P4/mmm MnPd(110) on Pnma MoO3(100) by r2SCAN+rVV10 with HSE06 band edges (remark: this method failed a lab check: a barrier's change between two metals on one substrate) → n-type Schottky barrier height 0.28 eV, p-type Schottky barrier height 2.92 eV
YSi2(10-11) [P6/mmm] contact to P(010) [Cmce] by r2SCAN+rVV10 with HSE06 band edges (remark: this method failed a lab check: a barrier's change between two metals on one substrate) → n-type Schottky barrier height 0.24 eV, p-type Schottky barrier height 0.16 eV
SrNb4O6(001) [P4/mmm] contact to GaP(110) [F-43m] by r2SCAN+rVV10 with HSE06 band edges (remark: this method failed a lab check: a barrier's change between two metals on one substrate) → n-type Schottky barrier height 0.72 eV, p-type Schottky barrier height 1.49 eV
interface between TiAl3 and InP(001) by r2SCAN with HSE06 band edges (remark: this method failed its lab check) → n-type Schottky barrier height 0.32 eV, p-type Schottky barrier height 1.02 eV
Re(0001) coating on SnO2(110) by r2SCAN+rVV10 with HSE06 band edges → n-type Schottky barrier height -0.14 eV
Ir(001) coating on quartz-structured GeO2(0001) by r2SCAN+rVV10 with HSE06 band edges → n-type Schottky barrier height 1.07 eV
Zr5Ge3(10-10) [P63/mcm] contact to SrTe(100) [Fm-3m] by r2SCAN+rVV10 with HSE06 band edges (remark: this method failed a lab check: a barrier's change between two metals on one substrate) → n-type Schottky barrier height 0.23 eV, p-type Schottky barrier height 1.96 eV
Pbcn W2C(010) on Pnma SrCaGe(001) by r2SCAN+rVV10 with HSE06 band edges (remark: this method failed a lab check: a barrier's change between two metals on one substrate) → n-type Schottky barrier height 0.22 eV, p-type Schottky barrier height 0.64 eV